First-principles data

a free-standing (011) film of 5 cation layers cut from polar orthorhombic (Pmn21) HfO2, indexed on a 3.4 × 5.1 × 3.8 Å cell, with 2 × (O replaced by 2 F) on each face per 43 Å² cell, faces named by its polarization as cut by one-shot HSE06 on r2SCAN+rVV10 orbitals and geometries (remark: not checked against measurements; the film left that phase as it relaxed, and what it became depends on the search; rough, as the bare film leaves this phase) -> E(products) − E(reactants) per O replaced by 2 F when the clean slab reacts with HF and liberates H2O -1.610 eV
a free-standing (001) film of 6 cation layers cut from polar orthorhombic (Pca21) ZrO2, polar axis c, 1×2 cell, with 1 × (OH⁻ added on the positive face and H⁺ added on the negative face) per 53 Å² cell by LDA on r2SCAN+rVV10 geometries (remark: not checked against measurements; includes the effect of the field from its faces' net charge; rough, as the bare film leaves this phase) -> reaction energy relative to the bare film per pair of charges added to the surfaces, with uptake of H2O (negative if favorable) -0.902 eV
freestanding Hf0.5Zr0.5O2 membrane with (100) faces and 6 cation layers, derived from the polar oIII polymorph (Pca2_1), polarization along c, alternating Hf/Zr cation planes, 26 Å² surface cell with 2 O added per face in a peroxo configuration by one-shot HSE06 on r2SCAN+rVV10 orbitals and geometries (remark: not checked against measurements; the bare film is only metastable) -> adsorption energy per O atom as peroxide, relative to the bare film and O2 (negative if favorable) 0.539 eV, shift in bulk-based ionization potential from the bare-slab value (averaged over both surfaces) 1.16 eV